First-principles data

[PET-OMAD-S (machine-learned potential)] PtSn3S8 [R-3m, No. 166]: modulus of rigidity (Hill average) = 23.62 GPa, polycrystalline Young's modulus (Hill) = 59.35 GPa, C11 = 71.64 GPa, C12 = 23.27 GPa, C13 = 22.56 GPa, C33 = 86.82 GPa
[r²SCAN] Li3SbS4 [P-43m, No. 215]: modulus of rigidity (Hill average) = 6.01 GPa, polycrystalline Young's modulus (Hill) = 14.95 GPa, C11 = 25.01 GPa, C12 = 2.06 GPa, C44 = 3.78 GPa
[LDA] AlIn3P4 [P-4m2, No. 115]: modulus of rigidity (Hill average) = 36.96 GPa, polycrystalline Young's modulus (Hill) = 95.28 GPa, C11 = 133.2 GPa, C12 = 34.96 GPa, C13 = 58.89 GPa
[r²SCAN] CsCl-type GaIr [Pm-3m, No. 221] (remark: doubtful: differences from other cells or methods may come from unequal k-meshes, smearings or other settings): modulus of rigidity (Hill average) = 52.17 GPa, polycrystalline Young's modulus (Hill) = 146.0 GPa, C11 = 303.4 GPa, C12 = 212.1 GPa, C44 = 57.03 GPa, Voigt-Reuss-Hill Poisson ratio ν_VRH = 0.400